DFT results

When an ultrathin sheet of MoReS4 (+1% uniaxial strain in its plane, at right angles to a shortest lattice vector, other dimensions held) is calculated with PBE+SOC, the vacuum work function is 4.55 eV.
We ran PBE on an ultrathin sheet of cobalt ditelluride and found that its vacuum work function is 4.92 eV.
When a sheet of WVS2Se2 (on the lattice of WMoS2Se2) is calculated with PBE (remark: doubtful), the vacuum work function is 5.38 eV.
We ran PBE on an ultrathin sheet of TiSeTe (+1% uniaxial strain along a shortest lattice vector) (remark: doubtful) and found that its vacuum work function is 5.02 eV.
We ran PBE on an ultrathin sheet of niobium ditelluride and found that its vacuum work function is 4.64 eV.
When an ultrathin sheet of hafnium diselenide (on the lattice of NbSe2) is calculated with PBE, the vacuum work function is 5.05 eV.
We ran PBE on an ultrathin sheet of zirconium ditelluride (+1% uniaxial strain along a shortest lattice vector, other dimensions held) and found that its vacuum work function is 4.90 eV.
When an ultrathin sheet of Hf3TaS3Se5 is calculated with r2SCAN, the vacuum work function is 5.07 eV.
When an ultrathin sheet of HfNbSe4 (on the lattice of HfVSe4) is calculated with PBEsol, the vacuum work function is 5.01 eV.
We ran PBEsol on an ultrathin sheet of TaNbTe4 and found that its vacuum work function is 4.99 eV.
When an ultrathin sheet of WReSSe3 (+3% biaxial strain in its plane) is calculated with r2SCAN (remark: doubtful), the vacuum work function is 4.28 eV.
When an ultrathin sheet of GST124 (+1% biaxial strain in its plane) is calculated with PBEsol+SOC (remark: doubtful), the vacuum work function is 4.59 eV.
When a sheet of WMoTe4 (+2% biaxial strain in its plane) is calculated with MS2, the vacuum work function is 4.66 eV.
When an ultrathin sheet of tantalum ditelluride is calculated with revPBE, the vacuum work function is 4.33 eV.
When an ultrathin sheet of niobium diselenide is calculated with LDA, the vacuum work function is 5.76 eV.
When a sheet of NbW3S8 (-2.4% uniaxial strain along a shortest lattice vector) is calculated with PBEsol, the vacuum work function is 5.76 eV.